DFT results

transition-state theory on HSE06-D3(BJ)//r2SCAN+rVV10 run on a-InGaZnO4 with 6.9 OH/nm², reaction O-H* + O-Sn(NMe2)3* → (O)2Sn(NMe2)2* + HNMe2 (later ligand exchange; following O-H* + Sn(NMe2)4 → O-Sn(NMe2)3* + HNMe2; the grafted Sn is bonded to two O of the surface), 1.16 nm² surface cell (remark: r2SCAN+rVV10 missed its lab check on barriers; one patch of a glass that a learned potential made; the products lie above the transition state) finished: log10(k/s⁻¹) at 100 °C = -0.1, log10(k/s⁻¹) at 200 °C = 2.5, log10(k/s⁻¹) at 300 °C = 4.1, log10(k/s⁻¹) at 400 °C = 5.3
LDA on r2SCAN+rVV10 geometries run on slab of hexagonal wurtzite AlN(0001) in contact on both sides with the (0001) surface of short-circuited ruthenium electrodes, 8 cation planes thick, hcp Ru strained to fit the film, abrupt single-domain model (remark: not checked against measurements; sensitive to the k-mesh) finished: out-of-plane electric field E_z inside the film (negative if antiparallel to P) = 1.0 MV/cm
r2SCAN+rVV10 run on low-cristobalite SiO2(101) with 4.9 single silanol groups per square nanometre, reaction Hf-O-H* + ZnEt2 → Hf-O-ZnEt* + C2H6 (next cycle's ligand exchange; following O-H* + HfCl4 → O-HfCl3* + HCl and then O-HfCl3* + H2O → O-HfCl2(OH)* + HCl and then O-HfCl2(OH)* + H2O → O-HfCl(OH)2* + HCl and then O-HfCl(OH)2* + H2O → O-Hf(OH)3* + HCl; the grafted Hf is bonded to one O and one OH of the surface), 1.63 nm² surface cell (remark: not checked against measurements) finished: adsorption energy before reaction (negative if bound) = -0.78 eV, ΔE_rxn from the separated reactants to the separated products = -1.34 eV, reaction energy at the most stable site found, from separated reactants to separated products = -1.42 eV, ΔE_rxn from the separated reactants to the adsorbed products, prior to desorption = -1.64 eV, energy required to desorb the gaseous product = 0.30 eV
r2SCAN ΔSCF on r2SCAN+rVV10 geometries run on a-HfO2 (6.7 OH/nm²), F atom (bonded to Xe, and to Hf of the surface) of intact adsorbed XeF2, surface coverage 0.84 nm⁻² (remark: not checked against measurements; one small patch, and a learned potential made the glass; at best metastable, as a reacted form is lower; less sure, as electrons probably drifted into a level that the hole pulls down) finished: ΔBE(F 1s) vs. F bonded to Xe in XeF2(g) = -1.09 eV, final-state contribution to the F 1s core-level shift relative to F bonded to Xe in gas-phase XeF2 = -1.83 eV
rev-vdW-DF2//r2SCAN+rVV10 run on HCOOH adsorbed on silicon (100)-(2×1) with one OH and one H on every dimer, the OH groups lined up on the same side of the row, coverage 0.85 per nm², reacted: 1 of its O on 1 Si, its C on 1 Si, inserted into a surface bond, and in the surface 1 Si-Si bond opened (remark: not checked against measurements; other products may be lower) finished: E_ads for reactive adsorption from the gas phase (negative if exothermic) = -0.86 eV
optB88-vdW//rev-vdW-DF2 run on bond scission of adsorbed CH2C(O)CHC(CH)O that gives CH2C(O)CHC(C)O* and H* on molybdenum (111) (remark: not checked against measurements) finished: reaction energy with each species adsorbed separately = -0.64 eV
rev-vdW-DF2 run on reaction Ru(EtCp)2* → Ru(EtCp)* + (EtCp)* on Ru(10-15) finished: Ru-C separation at the saddle point for the dissociating bond = 2.56 angstrom, TS imaginary mode frequency with a frozen slab (absolute value) = 35 cm^-1, q_ads(TS), net Bader charge = -0.54 e, ZPE correction to the forward barrier = 0.00 eV